Crystal  Space group  System  Theory  Remark  Result
trigonal Fe<sub>3</sub>Co<sub>5</sub>  P3m1  -  HSE  -  density of states within about 0.4 eV of the Fermi level 0.485 states/eV per atom; spin polarisation near the Fermi level -53.51 %; largest spin moment on one atom 3.137 μB
tetragonal tantalum phosphide (TaP)  I4<sub>1</sub>md  (100) face, 5.0 Å thick film  r²SCAN  -  mean distance to the nearest neighbour 2.448 Å; distance between the film's outermost nuclei 3.464 Å; shortest distance between two atoms 2.351 Å
Y5Ni2As  Fmmm  neutral As interstitial, 32-atom cell, from the pure elements  r²SCAN+rVV10  doubtful: it includes the strain energy of another functional's geometry  formation energy -2.1 eV
tetragonal Zr<sub>5</sub>MnSb<sub>2</sub>  I4/mcm  (101) face, 12.2 Å thick film  SevenNet-0 (machine-learned potential)  -  surface energy 1.3 J/m2
rhombohedral Nb<sub>2</sub>V<sub>3</sub>Fe  R-3m  substitutional Os on the Fe site (Os<sub>Fe</sub>), 1 of 4 replaced  MACE-MPA-0 (machine-learned potential)  -  substitution energy -0.6 eV
cubic Mo<sub>3</sub>Al<sub>2</sub>C  P4<sub>1</sub>32  substitutional Ag on the Mo site (AgMo), 1 of 12 replaced  OFR2  doubtful: it includes the strain energy of another functional's geometry  substitution energy 1.8 eV
orthorhombic La<sub>2</sub>STe<sub>2</sub>  Cmc2<sub>1</sub>  (100) face, 9.0 Å thick film  r²SCAN  -  ionization energy 4.6 eV
trigonal Zr<sub>2</sub>Pd<sub>3</sub>NiAl<sub>2</sub>  P3m1  (11-20) face, 10.5 Å thick film  HISS  -  theoretical band gap 0.0 eV
BaCaGeS4  No. 11  Br at the S position (site 1 of 3), 1 in 16  DFT-LDA  doubtful: it includes the strain energy of another functional's geometry  substitution energy 0.5 eV
monoclinic Pd<sub>2</sub>GeO<sub>6</sub>  C2/m  -  SevenNet-0+D3(BJ) (machine-learned potential)  -  volume 12 Å³/atom
orthorhombic BaCaHf<sub>2</sub>O<sub>6</sub>  Imm2  neutral missing O atom (VO) (site 2 of 3), 30-atom host supercell  OFR2  -  theoretical widest gap near the Fermi level 2.671 eV; theoretical gap between filled and empty levels 0.809 eV
hexagonal BaSi<sub>4</sub>O<sub>9</sub>  P-6c2  substitutional Br on the O site (BrO) (2-fold site), 1 of 18 replaced  r²SCAN+D3(BJ)  -  theoretical widest gap near the Fermi level 1.812 eV; theoretical gap between filled and empty levels 1.558 eV
hexagonal TiVInC  P6<sub>3</sub>mc  (11-20) face, 7.6 Å thick film  BEEF-vdW  -  density of states within about 0.2 eV of the Fermi level 0.703 states/eV per atom
triclinic SnGe<sub>5</sub>SeTe<sub>5</sub>  P1  substitutional Au on the Ge site (AuGe) (site 4 of 5), 1 of 10 replaced  HSE  -  theoretical gap between filled and empty levels 0.000 eV
monoclinic HgZn<sub>3</sub>Se<sub>4</sub>  Cm  substitutional Al on the Hg site (AlHg) (site 2 of 2), Al doping level: 25%  r²SCAN  -  lattice constant a 13.57 Å; lattice constant b 4.065 Å; lattice constant c 14.24 Å; mean distance from the doped site to its 4 nearest neighbours 2.410 Å; change in volume per atom -0.446 %
orthorhombic MoSeTe  Imm2  nanosheet, 1-layer  rVV10  -  theoretical smallest direct gap 1.125 eV
CrV2WN4  P-6m2  neutral V vacancy, 32-atom cell, from the pure elements  PET-OMat-S (machine-learned potential)  -  formation energy 2.7 eV
tetragonal Zr<sub>5</sub>FeZn<sub>4</sub>  P4/mmm  (110) face, 9.2 Å thick film  PET-OMat-S (machine-learned potential)  -  surface energy 1.5 J/m2
trigonal HfTa<sub>5</sub>N<sub>6</sub>  P-3m1  -  HSE  -  density of states within about 0.4 eV of the Fermi level 0.232 states/eV per atom
orthorhombic lithium ozonide (LiO<sub>3</sub>)  Imm2  (010) face, 5.0 Å thick film  HISS  -  work function 7.1 eV
tetragonal Mg<sub>10</sub>NiRh<sub>7</sub>Bi<sub>2</sub>  I4/mmm  distant dopant pair  r²SCAN-L  doubtful: it includes the strain energy of another functional's geometry  interaction energy of the pair (negative for attraction) 0.004 eV
tetragonal VMoFe<sub>2</sub>  P4/mmm  (110) face, 5.8 Å thick film  GGA-PBEsol  doubtful  mean distance to the nearest neighbour 2.408 Å; distance between the film's outermost nuclei 4.178 Å; shortest distance between two atoms 2.324 Å
Sn2Ge3C  Cm  -  HSE  -  density of states within about 0.4 eV of the Fermi level 0.107 states/eV per atom
tetragonal Y<sub>4</sub>RuNi<sub>3</sub>  P4/mmm  -  r²SCAN  -  lattice constant a 3.380 Å; lattice constant c 13.46 Å; density 6.830 g/cm³; mean distance to the nearest neighbour 2.914 Å; shortest distance between two atoms 2.910 Å
tetragonal YPd<sub>4</sub>Sb<sub>2</sub>  P4<sub>2</sub>/mnm  (001) face, 8.6 Å thick film  GGA-PBEsol  -  theoretical band gap 0.0 eV
monoclinic CdBiS<sub>2</sub>Cl  C2/m  -  GGA-PBEsol  without LO-TO splitting  highest zone-center phonon frequency 317 cm-1
hexagonal Mg<sub>15</sub>Si  P-6m2  neutral missing Mg atom (VMg) (site 4 of 5), in the silicon-rich limit, using a cell of 48 atoms  HSE  doubtful: it includes the strain energy of another functional's geometry  formation energy 0.6 eV
orthorhombic K<sub>2</sub>PdF<sub>3</sub>Br  Amm2  -  HSE  -  theoretical band gap 2.8 eV
monoclinic Pb<sub>3</sub>Cd<sub>3</sub>S<sub>4</sub>Se<sub>2</sub>  Cm  neutral missing Pb atom (VPb) (site 1 of 3), pure-element reservoirs, 36-atom supercell  HSE  doubtful: it includes the strain energy of another functional's geometry  formation energy 2.7 eV
zinc-blende ZnS  -  substitutional Rh on the Zn site (RhZn), Rh doping level: 6.25%  r²SCAN  -  net spin moment of the cell 3 μB; largest spin moment on one atom 1.730 μB
trigonal Zn<sub>8</sub>SeTe<sub>7</sub>  P3m1  neutral missing Zn atom (VZn) (site 3 of 8), pure-element reservoirs, 48-atom supercell  r²SCAN  -  formation energy 2.8 eV
hexagonal Sc<sub>10</sub>Ga<sub>3</sub>As<sub>3</sub>  P-62m  substitutional Ti on the Sc site (TiSc) (next to 3 As, 3 Ga and 2 Sc), Ti doping level: 5%  r²SCAN  doubtful: the average over energy may be far from the value at the Fermi level itself, and can even change the other way  density of states within about 0.4 eV of the Fermi level 0.675 states/eV per atom